Calculated properties

formula, symmetry, system, functional, remark, result
ScZnInO4, R3m, "neutral Sc vacancy, 28-atom cell", GGA-PBEsol, -, total spin moment per cell 3.001 Bohr magnetons; largest atomic spin magnetic moment 0.431 Bohr magnetons
KO3Cl phase II, "R3m, rhombohedral", "substitutional barium impurity at the potassium site (Ba(K)), 1/7 substitution", GGA-PBEsol, "doubtful: the moment doesn't fit the electron count, so bands are partly filled on this k-mesh", total spin moment per cell 0.560 Bohr magnetons; largest atomic spin magnetic moment 0.041 Bohr magnetons
zinc metasilicate (ZnSiO3), "C2/m, monoclinic", "neutral zinc vacancy (V(Zn)), supercell of 30 atoms", vdW-DF2, doubtful, total spin moment per cell 1.911 Bohr magnetons
ordered Cd0.75Zn0.25Se, "P3m1, trigonal", "substitutional arsenic impurity at the selenium site (As(Se)) (site 1 of 4), As doping level: 25%", HSE06 hybrid DFT, doubtful, total spin moment per cell 0.000 Bohr magnetons; largest atomic spin magnetic moment 0.000 Bohr magnetons
monoclinic ferroelectric SnPS3, -, "substitutional aluminum impurity at the tin site (Al(Sn)) (9-fold site), Al doping level: 25%", optB86b-vdW, -, total spin moment per cell 0.999 Bohr magnetons; largest atomic spin magnetic moment 0.243 Bohr magnetons
CuCr4AlTe8, I-4m2, "Br substituting for Te (next to 1 Al and 3 Cr), 1 in 16", r2SCAN meta-GGA, "doubtful: the moment doesn't fit the electron count, so bands are partly filled on this k-mesh", total spin moment per cell 24.89 Bohr magnetons; largest atomic spin magnetic moment 3.364 Bohr magnetons
cesium tetrafluoridobromate(III) (CsBrF4), "C2/m, monoclinic", "substitutional selenium impurity at the bromine site (Se(Br)) (site 2 of 2), 1/4 substitution", GGA-PBEsol, -, total spin moment per cell 1 Bohr magnetons; largest atomic spin magnetic moment 0.341 Bohr magnetons
barium aluminum niobate (Ba2AlNbO6), "P4/mmm, tetragonal", "neutral oxygen vacancy (V(O)) (next to 1 Al and 1 Nb), supercell of 30 atoms", GGA-PBEsol, "doubtful: the moment doesn't fit the electron count, so bands are partly filled on this k-mesh", total spin moment per cell 1 Bohr magnetons; largest atomic spin magnetic moment 0.169 Bohr magnetons
rocksalt lead monoselenide, -, "neutral lead vacancy (V(Pb)), supercell of 32 atoms", rev-vdW-DF2, doubtful, total spin moment per cell 0.227 Bohr magnetons; largest atomic spin magnetic moment 0.011 Bohr magnetons
chalcopyrite magnesium silicon arsenide, -, "neutral magnesium antisite on the silicon site (Mg(Si)), supercell of 32 atoms", GGA-PBEsol, "doubtful: the moment doesn't fit the electron count, so bands are partly filled on this k-mesh", total spin moment per cell 1.133 Bohr magnetons; largest atomic spin magnetic moment 0.073 Bohr magnetons
ordered Sr0.5Ca0.5TiO3, "I-42m, tetragonal", "neutral titanium vacancy (V(Ti)), supercell of 40 atoms", PBE+U, "doubtful: the moment doesn't fit the electron count, so bands are partly filled on this k-mesh", total spin moment per cell 2.76 Bohr magnetons; largest atomic spin magnetic moment 0.350 Bohr magnetons
Rb2NiF6, Fm-3m, "O substituting for F, 16.7% O", GGA-PBEsol, -, total spin moment per cell 1 Bohr magnetons; largest atomic spin magnetic moment 0.642 Bohr magnetons
ordered Ge0.5Si0.5C, "P-6m2, hexagonal", "neutral carbon vacancy (V(C)) (next to 3 Si), supercell of 36 atoms", rVV10, doubtful, total spin moment per cell 0.222 Bohr magnetons; largest atomic spin magnetic moment 0.011 Bohr magnetons
Ga2AlN3, P3m1, "C substituting for N (site 5 of 6), 16.7% C", PBE+D3(BJ), doubtful, total spin moment per cell 0.210 Bohr magnetons; largest atomic spin magnetic moment 0.062 Bohr magnetons
SrMnSbF, P4/nmm, "Zn substituting for Mn, 1 in 8", GGA-PBEsol, -, total spin moment per cell 4.999 Bohr magnetons; largest atomic spin magnetic moment 3.620 Bohr magnetons
SrPbHf2O6, I-42m, "V substituting for Hf, 1 in 8", optB88-vdW+U, -, total spin moment per cell 1.002 Bohr magnetons; largest atomic spin magnetic moment 1.135 Bohr magnetons
SnGe2N4, "R3m, rhombohedral", "substitutional gallium impurity at the germanium site (Ga(Ge)) (4-fold site), 1/8 substitution", GGA-PBE, -, total spin moment per cell 0.999 Bohr magnetons; largest atomic spin magnetic moment 0.122 Bohr magnetons
Ge3SiO8, P2, "In substituting for Ge (site 1 of 3), 1 in 6", GGA-PBE, -, total spin moment per cell 1 Bohr magnetons; largest atomic spin magnetic moment 0.181 Bohr magnetons
GaB2As3, P3m1, "Si substituting for B (site 1 of 2), 1 in 8", SCAN, doubtful, total spin moment per cell 0.444 Bohr magnetons; largest atomic spin magnetic moment 0.022 Bohr magnetons
ordered Mg0.5Zn0.5O, "Cm, monoclinic", "substitutional nitrogen impurity at the oxygen site (N(O)) (site 5 of 6), N doping level: 5.56%", GGA-PBE, -, total spin moment per cell 0.998 Bohr magnetons; largest atomic spin magnetic moment 0.491 Bohr magnetons
Rb2CdCl4, I4/mmm, "neutral Cd vacancy, 35-atom cell", MS2, -, total spin moment per cell 2 Bohr magnetons; largest atomic spin magnetic moment 0.219 Bohr magnetons
ordered Sc0.25Al0.75N, "Pmm2, orthorhombic", "substitutional silicon impurity at the aluminum site (Si(Al)) (site 1 of 2), Si doping level: 16.7%", GGA-PBE, doubtful, total spin moment per cell 0.088 Bohr magnetons; largest atomic spin magnetic moment 0.022 Bohr magnetons
SnGeSiN4, "Pm, monoclinic", "substitutional bismuth impurity at the germanium site (Bi(Ge)) (site 2 of 2), 1/4 substitution", PBE0, doubtful, total spin moment per cell 0.500 Bohr magnetons; largest atomic spin magnetic moment 0.125 Bohr magnetons
ferroelectric lithium metaniobate, -, "substitutional nitrogen impurity at the oxygen site (N(O)), 1/24 substitution", r2SCAN meta-GGA, -, total spin moment per cell 1 Bohr magnetons; largest atomic spin magnetic moment 0.634 Bohr magnetons
Ba2SnTiO6, "Amm2, orthorhombic", "neutral titanium antisite on the barium site (Ti(Ba)), supercell of 30 atoms", AM05, "doubtful: the moment doesn't fit the electron count, so bands are partly filled on this k-mesh", total spin moment per cell 1.387 Bohr magnetons; largest atomic spin magnetic moment 0.847 Bohr magnetons
ordered In0.5Ga0.5AlO3, "R3, rhombohedral", "substitutional lead impurity at the aluminum site (Pb(Al)) (site 2 of 2), 1/8 substitution", vdW-DF-C09, -, total spin moment per cell 0.926 Bohr magnetons; largest atomic spin magnetic moment 0.247 Bohr magnetons
Bi4S3Te3, -, "P substituting for S (3-fold site) in a sheet, 1 in 6", r2SCAN meta-GGA, -, total spin moment per cell 1 Bohr magnetons; largest atomic spin magnetic moment 0.262 Bohr magnetons
Nb4MnC2S4, P2/m, "Br substituting for S (4-fold site), 25% Br", HSE06 hybrid DFT, -, total spin moment per cell 4.812 Bohr magnetons; largest atomic spin magnetic moment 4.307 Bohr magnetons
NaLiSbNbO6, R3, "Mo substituting for Sb, 1 in 4", GGA-PBE, -, total spin moment per cell 1 Bohr magnetons
rhodium(III) fluoride (RhF3), "R-3c, rhombohedral", "substitutional oxygen impurity at the fluorine site (O(F)), O doping level: 16.7%", GGA-PBE, -, total spin moment per cell 1 Bohr magnetons; largest atomic spin magnetic moment 0.357 Bohr magnetons
dinickel orthosilicate (Ni2SiO4), "Fd-3m, cubic", "substitutional gallium impurity at the silicon site (Ga(Si)), 1/4 substitution", MS2, -, total spin moment per cell 15 Bohr magnetons; largest atomic spin magnetic moment 1.646 Bohr magnetons
8H-SiC, P63mc, "B substituting for C (site 3 of 4), 12.5% B", revPBE, doubtful, total spin moment per cell 0.001 Bohr magnetons; largest atomic spin magnetic moment 0.000 Bohr magnetons